crystal  system  theory  remark  thermochemical reaction threshold ΔE(0 K) [eV]
gas-phase dissociative electron attachment e⁻ + Ge(OH)(hfac) → Ge(OH) + hfac⁻  hfac: hexafluoroacetylacetonato  B2GP-PLYP-D3(BJ)//ωB97X-D3(BJ)  not checked against measurements  0.25
reaction SOCl2(g) + e⁻ → SOCl⁺(g) + Cl(g) + 2e⁻  -  PBE0-D3(BJ)//ωB97X-D3(BJ)  not checked against measurements  11.85
the gas-phase dissociative ionization e⁻ + MoF(OH) → MoF + OH⁺ + 2 e⁻  -  ωB97M-V//ωB97X-D3(BJ)  not checked against measurements  17.14
dissociative electron attachment to gas-phase PdOCl yielding PdO⁻ + Cl  -  B2GP-PLYP-D3(BJ)//ωB97X-D3(BJ)  not checked against measurements; spin-contaminated  1.75
the gas-phase dissociative ionization e⁻ + PEt3 → PEt2⁺ + C2H5 + 2 e⁻  -  r2SCAN-D4//ωB97X-D3(BJ)  not checked against measurements  10.13
ion-pair production in the gas phase (e + W(CO)(NO) → CO⁺ + W(NO)⁻ + e)  -  r2SCAN-D4//ωB97X-D3(BJ)  not checked against measurements; a ground state's spin is unsure  14.30
gas-phase dissociative ionization e⁻ + BMe3(OH2) → BMe2(OH2) + CH3⁺ + 2 e⁻  -  PBE0-D3(BJ)//ωB97X-D3(BJ)  not checked against measurements  14.10
dissociative electron attachment to gas-phase RhClBr2 yielding Br⁻ and RhClBr  -  ωB97M-V//ωB97X-D3(BJ)  not checked against measurements; a ground state's spin is unsure  -1.73
gas-phase ion-pair formation e⁻ + InEt2(hmds) → InEt2⁺ + hmds⁻ + e⁻  hmds: bis(trimethylsilyl)amido  B2GP-PLYP-D3(BJ)//ωB97X-D3(BJ)  not checked against measurements  6.82
reaction CH2FCN(g) + e⁻ → CH2CN⁺(g) + F(g) + 2e⁻  parent molecule: fluoroacetonitrile  CCSD(T)//ωB97X-D3(BJ)  -  14.44
the gas-phase dissociative electron attachment e⁻ + S(O)H → SO⁻ + H  -  CCSD(T)//ωB97X-D3(BJ)  not checked against measurements  1.37
dissociative electron attachment to gas-phase BCl2(NSi2H6) yielding Cl⁻ and BCl(NSi2H6)  -  ωB97M-V//ωB97X-D3(BJ)  not checked against measurements  1.64
gas-phase dissociative electron attachment e⁻ + CuCp(CNMe) → CuCp⁻ + CNMe  CNMe: methyl isocyanide  ωB97M-V//ωB97X-D3(BJ)  not checked against measurements; a structure keeps a stray imaginary mode  1.29
reaction WCl3Br2(g) + e⁻ → WCl3Br⁺(g) + Br(g) + 2e⁻  -  r2SCAN-D4//ωB97X-D3(BJ)  not checked against measurements  10.15
the gas-phase dissociative ionization e⁻ + RhCp(PF3) → Rh(PF3) + Cp⁺ + 2 e⁻  -  PBE0-D3(BJ)//ωB97X-D3(BJ)  not checked against measurements; a ground state's spin is unsure  11.08
gas-phase dissociative ionization e⁻ + SiF(NMe2) → Si(NMe2) + F⁺ + 2 e⁻  -  r2SCAN-D4//ωB97X-D3(BJ)  not checked against measurements  23.74
the gas-phase ion-pair formation e⁻ + SiH3Et → SiH3⁻ + C2H5⁺ + e⁻  -  CCSD(T)//ωB97X-D3(BJ)  not checked against measurements  10.28
gas-phase dissociative electron attachment e⁻ + Hf(CF3)(OMe)3 → Hf(OMe)3 + CF3⁻  -  PBE0-D3(BJ)//ωB97X-D3(BJ)  not checked against measurements  1.84
gas-phase dissociative electron attachment e⁻ + CuCp(NCMe) → Cu(NCMe)⁻ (as loosely held pieces) + Cp  NCMe: acetonitrile  B2GP-PLYP-D3(BJ)//ωB97X-D3(BJ)  not checked against measurements  2.46
the gas-phase dissociative ionization e⁻ + HfH2F → HfH2 + F⁺ + 2 e⁻  -  r2SCAN-D4//ωB97X-D3(BJ)  not checked against measurements; a structure keeps a stray imaginary mode  24.71
dissociative (e,2e) reaction of gas-phase InH(OH) leading to neutral In(OH) and the H⁺ ion  -  ωB97M-V//ωB97X-D3(BJ)  not checked against measurements  14.35
EI fragmentation pathway OsF + e⁻ → Os⁺ + F + 2e⁻ (gas phase)  -  ωB97M-V//ωB97X-D3(BJ)  not checked against measurements; includes a large, rough spin-orbit shift  12.90
SH⁺ + Te + 2e⁻ fragmentation channel of gas-phase Te(SH) under electron ionization  -  PBE0-D3(BJ)//ωB97X-D3(BJ)  not checked against measurements  12.75
formation of the SbOCl⁺/O⁻ ion pair in electron collisions with free SbO2Cl molecules  -  ωB97M-V//ωB97X-D3(BJ)  not checked against measurements; unsure, as CCSD(T) disagrees  10.46